Cu [Fm$\bar{3}$m, #225], free-standing (111) nanofilm (thickness 3.92 nm), conduction along [10$\bar{1}$] at 300 K, 19 atomic planes thick; r2SCAN (remark: not checked against measurements); ballistic conductance per width G/W at -0.2 eV relative to the Fermi level: 57.9 G₀/nm; ballistic conductance per width G/W at -0.1 eV relative to the Fermi level: 58.3 G₀/nm; ballistic conductance per width G/W at +0.1 eV relative to the Fermi level: 59.1 G₀/nm; ballistic conductance per width G/W at +0.2 eV relative to the Fermi level: 59.2 G₀/nm
NiAl intermetallic [Pm$\bar{3}$m, #221], free-standing (100) nanofilm (thickness 0.72 nm), 5-atomic-layer slab, Al termination on both surfaces, ordered Cl overlayer adsorbed on the upper one at a coverage of 6.1 atoms/nm², 300 K, current ∥ [011]; RPBE on rescaled r2SCAN geometries (remark: not checked against measurements); ballistic conductance per unit width G/W: 7.94 G₀/nm; Sharvin conductance per unit cross section G$_{Sh}$/A: 0.844 ×10¹⁵ S/m²; area-normalized ballistic conductance relative to bulk: 0.846; bulk-normalized conductivity (CRTA, same τ as bulk): 0.837
molybdenum silicide (MoSi$_{2}$) [I4/mmm, #139], free-standing (110) nanofilm (thickness 1.36 nm), conduction along [1$\bar{1}$$\bar{1}$] at 300 K, 6 atomic planes thick; PBEsol + non-self-consistent spin-orbit coupling on rescaled r2SCAN geometries (remark: not checked against measurements); ballistic conductance per unit width G/W: 5.52 G₀/nm; Sharvin conductance per unit cross section G$_{Sh}$/A: 0.315 ×10¹⁵ S/m²; area-normalized ballistic conductance relative to bulk: 2.03; bulk-normalized conductivity (CRTA, same τ as bulk): 1.23
Al [Fm$\bar{3}$m, #225], free-standing (111) nanofilm (thickness 0.69 nm), conduction along [1$\bar{2}$1] at 300 K, 3 atomic planes thick; RPBE on rescaled r2SCAN geometries (remark: not checked against measurements); ballistic conductance per width G/W at -0.2 eV relative to the Fermi level: 10.5 G₀/nm; ballistic conductance per width G/W at -0.1 eV relative to the Fermi level: 10.1 G₀/nm; ballistic conductance per width G/W at +0.1 eV relative to the Fermi level: 11.3 G₀/nm; ballistic conductance per width G/W at +0.2 eV relative to the Fermi level: 11.2 G₀/nm
Al$_{3}$Ti intermetallic [I4/mmm, #139], free-standing (101) nanofilm (thickness 0.44 nm), D022 structure, 5 atomic layers, both faces Al-terminated and cut 0.87 Å above the next Al layer, 300 K, current along [1-1-1]; PBEsol on rescaled r2SCAN geometries (remark: not checked against measurements; functionals differ widely on its moments); ballistic conductance per unit width G/W: 3.23 G₀/nm; Sharvin conductance per unit cross section G$_{Sh}$/A: 0.575 ×10¹⁵ S/m²; area-normalized ballistic conductance relative to bulk: 1.12; bulk-normalized conductivity (CRTA, same τ as bulk): 0.960
Mo [Im$\bar{3}$m, #229], free-standing (110) nanofilm (thickness 0.89 nm), conduction along [001] at 300 K, 4 atomic planes thick; PBEsol + non-self-consistent spin-orbit coupling on rescaled r2SCAN geometries (remark: not checked against measurements); ballistic conductance per width G/W at -0.2 eV relative to the Fermi level: 18.3 G₀/nm; ballistic conductance per width G/W at -0.1 eV relative to the Fermi level: 18.7 G₀/nm; ballistic conductance per width G/W at +0.1 eV relative to the Fermi level: 20.7 G₀/nm; ballistic conductance per width G/W at +0.2 eV relative to the Fermi level: 21.4 G₀/nm
MoP [P-6m2], free-standing 0.8 nm thick (0001) film, 5 atomic layers, both faces Mo-terminated, with 5.5 O atoms/nm² adsorbed in an ordered layer on the top face, 300 K, current along [1-100]; r2SCAN (remark: not checked against measurements); ballistic conductance per unit width G/W: 6.42 G₀/nm; Sharvin conductance per unit cross section G$_{Sh}$/A: 0.626 ×10¹⁵ S/m²; area-normalized ballistic conductance relative to bulk: 1.06; bulk-normalized conductivity (CRTA, same τ as bulk): 0.450
Rh [Fm-3m], free-standing 1.21 nm thick (110) film, 9 atomic layers, 300 K, current along [001]; RPBE on rescaled r2SCAN geometries (remark: not checked against measurements; functionals differ widely on its moments); ballistic conductance per unit width G/W: 25.1 G₀/nm; Sharvin conductance per unit cross section G$_{Sh}$/A: 1.59 ×10¹⁵ S/m²; area-normalized ballistic conductance relative to bulk: 0.682; bulk-normalized conductivity (CRTA, same τ as bulk): 0.410
WSi2 [I4/mmm], free-standing 1.14 nm thick (110) film, 5 atomic layers, 300 K, current along [1-10]; RPBE on rescaled r2SCAN geometries (remark: not checked against measurements); ballistic conductance per width G/W at -0.2 eV relative to the Fermi level: 8.02 G₀/nm; ballistic conductance per width G/W at -0.1 eV relative to the Fermi level: 7.52 G₀/nm; ballistic conductance per width G/W at +0.1 eV relative to the Fermi level: 7.66 G₀/nm; ballistic conductance per width G/W at +0.2 eV relative to the Fermi level: 7.74 G₀/nm
Ir [Fm$\bar{3}$m, #225], free-standing (100) nanofilm (thickness 1.73 nm), conduction along [001] at 300 K, 9 atomic planes thick; PBEsol + non-self-consistent spin-orbit coupling on rescaled r2SCAN geometries (remark: not checked against measurements); ballistic conductance per width G/W at -0.2 eV relative to the Fermi level: 33.1 G₀/nm; ballistic conductance per width G/W at -0.1 eV relative to the Fermi level: 33.4 G₀/nm; ballistic conductance per width G/W at +0.1 eV relative to the Fermi level: 33.7 G₀/nm; ballistic conductance per width G/W at +0.2 eV relative to the Fermi level: 34.8 G₀/nm
tantalum arsenide (TaAs) [I4$_{1}$md, #109], free-standing (112) nanofilm (thickness 0.67 nm), asymmetric slab of 6 atomic layers, Ta-terminated top surface, T = 300 K, transport along [1$\bar{1}$0]; RPBE on rescaled r2SCAN geometries (remark: not checked against measurements; functionals differ widely on its moments); ballistic conductance per width G/W at -0.2 eV relative to the Fermi level: 2.47 G₀/nm; ballistic conductance per width G/W at -0.1 eV relative to the Fermi level: 2.57 G₀/nm; ballistic conductance per width G/W at +0.1 eV relative to the Fermi level: 2.44 G₀/nm; ballistic conductance per width G/W at +0.2 eV relative to the Fermi level: 2.82 G₀/nm
titanium silicide (TiSi) [Pnma, #62], free-standing (001) nanofilm (thickness 0.5 nm), 8 atomic planes, Si/Ti termination top and bottom, bulk-truncated distance to the next Si/Ti layer 1.13 Å, 300 K, I ∥ [010]; r2SCAN (remark: not checked against measurements); ballistic conductance per width G/W at -0.2 eV relative to the Fermi level: 4.11 G₀/nm; ballistic conductance per width G/W at -0.1 eV relative to the Fermi level: 4.88 G₀/nm; ballistic conductance per width G/W at +0.1 eV relative to the Fermi level: 4.54 G₀/nm; ballistic conductance per width G/W at +0.2 eV relative to the Fermi level: 4.68 G₀/nm
PtSi [Pnma], free-standing 0.6 nm thick (001) film, 8 atomic layers, both faces Si-terminated and cut 0.66 Å above the next Pt layer, 300 K, current along [010]; PBEsol on rescaled r2SCAN geometries (remark: not checked against measurements); ballistic conductance per unit width G/W: 6.90 G₀/nm; Sharvin conductance per unit cross section G$_{Sh}$/A: 0.902 ×10¹⁵ S/m²; area-normalized ballistic conductance relative to bulk: 2.08; bulk-normalized conductivity (CRTA, same τ as bulk): 1.81
RuAl intermetallic [Pm$\bar{3}$m, #221], free-standing (111) nanofilm (thickness 0.78 nm), 9 atomic layers thick, Al-terminated top and bottom, current in the [10$\bar{1}$] direction at 300 K; PBEsol on rescaled r2SCAN geometries (remark: not checked against measurements); ballistic conductance per width G/W at -0.2 eV relative to the Fermi level: 7.46 G₀/nm; ballistic conductance per width G/W at -0.1 eV relative to the Fermi level: 6.39 G₀/nm; ballistic conductance per width G/W at +0.1 eV relative to the Fermi level: 5.43 G₀/nm; ballistic conductance per width G/W at +0.2 eV relative to the Fermi level: 6.46 G₀/nm
NbP [I41md], free-standing 0.5 nm thick (100) film, 3 atomic layers, 300 K, current along [010]; PBEsol on rescaled r2SCAN geometries (remark: not checked against measurements; functionals differ widely on its moments); ballistic conductance per unit width G/W: 3.56 G₀/nm; Sharvin conductance per unit cross section G$_{Sh}$/A: 0.553 ×10¹⁵ S/m²; area-normalized ballistic conductance relative to bulk: 8.58; bulk-normalized conductivity (CRTA, same τ as bulk): 3.74; relative contribution of the majority spin channel to the total ballistic conductance: 71 %
TiN [Fm-3m], free-standing 0.64 nm thick (100) film, 3 atomic layers, with 5.6 H atoms/nm² adsorbed in an ordered layer on the top face, 300 K, current along [001]; RPBE on rescaled r2SCAN geometries (remark: not checked against measurements); ballistic conductance per width G/W at -0.2 eV relative to the Fermi level: 7.15 G₀/nm; ballistic conductance per width G/W at -0.1 eV relative to the Fermi level: 6.96 G₀/nm; ballistic conductance per width G/W at +0.1 eV relative to the Fermi level: 7.11 G₀/nm; ballistic conductance per width G/W at +0.2 eV relative to the Fermi level: 8.34 G₀/nm
Ru [P63/mmc], free-standing 2.99 nm thick (0001) film, 14 atomic layers, with 7.9 N atoms/nm² adsorbed in an ordered layer on the top face, 300 K, current along [11-20]; PBEsol on rescaled r2SCAN geometries (remark: not checked against measurements); ballistic conductance per unit width G/W: 49.1 G₀/nm; Sharvin conductance per unit cross section G$_{Sh}$/A: 1.28 ×10¹⁵ S/m²; area-normalized ballistic conductance relative to bulk: 0.871; bulk-normalized conductivity (CRTA, same τ as bulk): 0.654; fraction of the adsorbate-free film's ballistic conductance along the same lattice direction: 0.847
Al$_{3}$Sc intermetallic [Pm$\bar{3}$m, #221], free-standing (100) nanofilm (thickness 0.61 nm), 3-atomic-layer slab, Al termination on both surfaces, ordered F overlayer adsorbed on the upper one at a coverage of 6 atoms/nm², 300 K, current ∥ [010]; r2SCAN (remark: not checked against measurements); ballistic conductance per width G/W at -0.2 eV relative to the Fermi level: 4.48 G₀/nm; ballistic conductance per width G/W at -0.1 eV relative to the Fermi level: 4.86 G₀/nm; ballistic conductance per width G/W at +0.1 eV relative to the Fermi level: 5.65 G₀/nm; ballistic conductance per width G/W at +0.2 eV relative to the Fermi level: 5.24 G₀/nm
NiSi [Pnma], free-standing 0.77 nm thick (100) film, 12 atomic layers, both faces Si-terminated and cut 0.87 Å above the next Ni layer, with 5.4 O atoms/nm² adsorbed in an ordered layer on the top face, 300 K, current along [010]; RPBE on rescaled r2SCAN geometries (remark: not checked against measurements); ballistic conductance per width G/W at -0.2 eV relative to the Fermi level: 6.64 G₀/nm; ballistic conductance per width G/W at -0.1 eV relative to the Fermi level: 7.03 G₀/nm; ballistic conductance per width G/W at +0.1 eV relative to the Fermi level: 5.78 G₀/nm; ballistic conductance per width G/W at +0.2 eV relative to the Fermi level: 5.80 G₀/nm
Ta [Im-3m], free-standing 0.5 nm thick (100) film, 3 atomic layers, 300 K, current along [001]; RPBE on rescaled r2SCAN geometries (remark: not checked against measurements); ballistic conductance per unit width G/W: 7.00 G₀/nm; Sharvin conductance per unit cross section G$_{Sh}$/A: 1.08 ×10¹⁵ S/m²; area-normalized ballistic conductance relative to bulk: 0.621; bulk-normalized conductivity (CRTA, same τ as bulk): 0.582
IrAl intermetallic [Pm$\bar{3}$m, #221], free-standing (110) nanofilm (thickness 0.64 nm), slab of 3 atomic layers, ordered Cl adlayer (7.9 atoms/nm²) on the top surface, 300 K, transport along [1$\bar{1}$0]; PBEsol + non-self-consistent spin-orbit coupling on rescaled r2SCAN geometries (remark: not checked against measurements; the adsorbed atoms are so close that they probably repel and overlap); ballistic conductance per width G/W at -0.2 eV relative to the Fermi level: 3.84 G₀/nm; ballistic conductance per width G/W at -0.1 eV relative to the Fermi level: 3.67 G₀/nm; ballistic conductance per width G/W at +0.1 eV relative to the Fermi level: 3.05 G₀/nm; ballistic conductance per width G/W at +0.2 eV relative to the Fermi level: 2.90 G₀/nm
titanium silicide (TiSi$_{2}$) [Fddd, #70], free-standing (001) nanofilm (thickness 0.64 nm), axes chosen so that a < b < c, 3-atomic-layer slab, ordered chlorine overlayer on the upper surface, coverage 5.1 atoms nm⁻², 300 K, current in the [100] direction; PBEsol on rescaled r2SCAN geometries (remark: not checked against measurements); ballistic conductance per unit width G/W: 4.56 G₀/nm; Sharvin conductance per unit cross section G$_{Sh}$/A: 0.554 ×10¹⁵ S/m²; area-normalized ballistic conductance relative to bulk: 0.825; bulk-normalized conductivity (CRTA, same τ as bulk): 0.366; fraction of the adsorbate-free film's ballistic conductance along the same lattice direction: 0.891
Os [P63/mmc], free-standing 1.19 nm thick (10-10) film, 10 atomic layers, both faces Os-terminated and cut 0.79 Å above the next layer, 300 K, current along [0001]; PBEsol + non-self-consistent spin-orbit coupling on rescaled r2SCAN geometries (remark: not checked against measurements; functionals differ widely on its moments); ballistic conductance per width G/W at -0.2 eV relative to the Fermi level: 14.7 G₀/nm; ballistic conductance per width G/W at -0.1 eV relative to the Fermi level: 13.2 G₀/nm; ballistic conductance per width G/W at +0.1 eV relative to the Fermi level: 13.5 G₀/nm; ballistic conductance per width G/W at +0.2 eV relative to the Fermi level: 13.7 G₀/nm
Nb [Im$\bar{3}$m, #229], free-standing (111) nanofilm (thickness 1.15 nm), conduction along [10$\bar{1}$] at 300 K, 12 atomic planes thick; PBEsol + non-self-consistent spin-orbit coupling on rescaled r2SCAN geometries (remark: not checked against measurements; functionals differ widely on its moments); ballistic conductance per width G/W at -0.2 eV relative to the Fermi level: 12.2 G₀/nm; ballistic conductance per width G/W at -0.1 eV relative to the Fermi level: 8.26 G₀/nm; ballistic conductance per width G/W at +0.1 eV relative to the Fermi level: 7.72 G₀/nm; ballistic conductance per width G/W at +0.2 eV relative to the Fermi level: 8.33 G₀/nm
cobalt silicide (CoSi$_{2}$) [Fm$\bar{3}$m, #225], free-standing (110) nanofilm (thickness 0.75 nm), slab of 4 atomic layers, ordered F adlayer (5 atoms/nm²) on the top surface, 300 K, transport along [1$\bar{1}$0]; PBEsol on rescaled r2SCAN geometries (remark: not checked against measurements); ballistic conductance per width G/W at -0.2 eV relative to the Fermi level: 5.49 G₀/nm; ballistic conductance per width G/W at -0.1 eV relative to the Fermi level: 5.12 G₀/nm; ballistic conductance per width G/W at +0.1 eV relative to the Fermi level: 5.68 G₀/nm; ballistic conductance per width G/W at +0.2 eV relative to the Fermi level: 5.30 G₀/nm
Au [Fm$\bar{3}$m, #225], free-standing (100) nanofilm (thickness 1.86 nm), conduction along [011] at 300 K, 9 atomic planes thick; PBEsol + non-self-consistent spin-orbit coupling on rescaled r2SCAN geometries (remark: not checked against measurements); ballistic conductance per width G/W at -0.2 eV relative to the Fermi level: 20.2 G₀/nm; ballistic conductance per width G/W at -0.1 eV relative to the Fermi level: 20.5 G₀/nm; ballistic conductance per width G/W at +0.1 eV relative to the Fermi level: 21.4 G₀/nm; ballistic conductance per width G/W at +0.2 eV relative to the Fermi level: 21.9 G₀/nm
CuAl$_{2}$ intermetallic [I4/mcm, #140], free-standing (100) nanofilm (thickness 0.8 nm), 8-layer slab, Al-terminated on both sides, outermost Al–Al interlayer spacing 1.09 Å before relaxation, transport along [010] at 300 K; PBEsol on rescaled r2SCAN geometries (remark: not checked against measurements); ballistic conductance per width G/W at -0.2 eV relative to the Fermi level: 8.17 G₀/nm; ballistic conductance per width G/W at -0.1 eV relative to the Fermi level: 7.84 G₀/nm; ballistic conductance per width G/W at +0.1 eV relative to the Fermi level: 7.86 G₀/nm; ballistic conductance per width G/W at +0.2 eV relative to the Fermi level: 8.55 G₀/nm
W [Im$\bar{3}$m, #229], free-standing (111) nanofilm (thickness 3.02 nm), conduction along [10$\bar{1}$] at 300 K, 33 atomic planes thick; r2SCAN (remark: not checked against measurements); ballistic conductance per width G/W at -0.2 eV relative to the Fermi level: 17.4 G₀/nm; ballistic conductance per width G/W at -0.1 eV relative to the Fermi level: 17.7 G₀/nm; ballistic conductance per width G/W at +0.1 eV relative to the Fermi level: 16.4 G₀/nm; ballistic conductance per width G/W at +0.2 eV relative to the Fermi level: 17.2 G₀/nm
NiSi2 [Fm-3m], free-standing 1.24 nm thick (111) film, 12 atomic layers, both faces Si-terminated and cut 0.78 Å above the next Ni layer, with 8 O atoms/nm² adsorbed in an ordered layer on the top face, 300 K, current along [10-1]; r2SCAN (remark: not checked against measurements); ballistic conductance per width G/W at -0.2 eV relative to the Fermi level: 4.43 G₀/nm; ballistic conductance per width G/W at -0.1 eV relative to the Fermi level: 5.35 G₀/nm; ballistic conductance per width G/W at +0.1 eV relative to the Fermi level: 7.00 G₀/nm; ballistic conductance per width G/W at +0.2 eV relative to the Fermi level: 6.84 G₀/nm
RhAl intermetallic [Pm$\bar{3}$m, #221], free-standing (100) nanofilm (thickness 1.94 nm), 13 atomic layers thick, Al-terminated top and bottom, current in the [010] direction at 300 K; PBEsol on rescaled r2SCAN geometries (remark: not checked against measurements); ballistic conductance per unit width G/W: 16.5 G₀/nm; Sharvin conductance per unit cross section G$_{Sh}$/A: 0.663 ×10¹⁵ S/m²; area-normalized ballistic conductance relative to bulk: 1.37; bulk-normalized conductivity (CRTA, same τ as bulk): 0.979; relative contribution of the majority spin channel to the total ballistic conductance: 57 %
niobium silicide (NbSi$_{2}$) [P6$_{2}$22, #180], free-standing (0001) nanofilm (thickness 0.66 nm), conduction along [11$\bar{2}$0] at 300 K, 3 atomic planes thick; PBEsol + non-self-consistent spin-orbit coupling on rescaled r2SCAN geometries (remark: not checked against measurements); ballistic conductance per width G/W at -0.2 eV relative to the Fermi level: 5.53 G₀/nm; ballistic conductance per width G/W at -0.1 eV relative to the Fermi level: 4.52 G₀/nm; ballistic conductance per width G/W at +0.1 eV relative to the Fermi level: 5.24 G₀/nm; ballistic conductance per width G/W at +0.2 eV relative to the Fermi level: 5.40 G₀/nm
tungsten carbide (WC) [P$\bar{6}$m2, #187], free-standing (11$\bar{2}$0) nanofilm (thickness 0.73 nm), conduction along [0001] at 300 K, 5 atomic planes thick; PBEsol + non-self-consistent spin-orbit coupling on rescaled r2SCAN geometries (remark: not checked against measurements; functionals differ widely on its moments); ballistic conductance per width G/W at -0.2 eV relative to the Fermi level: 4.11 G₀/nm; ballistic conductance per width G/W at -0.1 eV relative to the Fermi level: 4.28 G₀/nm; ballistic conductance per width G/W at +0.1 eV relative to the Fermi level: 6.50 G₀/nm; ballistic conductance per width G/W at +0.2 eV relative to the Fermi level: 6.69 G₀/nm